* VNbO4 (space group P2_1/c, monoclinic): r²SCAN+U shifted to the HSE06 gap long-wavelength index of refraction 2.34, high-frequency dielectric constant 5.50, index of refraction at 589 nm 2.49, long-wavelength birefringence 0.139, Δn at 589 nm 0.209, photon energy at which the direct absorption coefficient reaches 1 μm⁻¹ 2.64 eV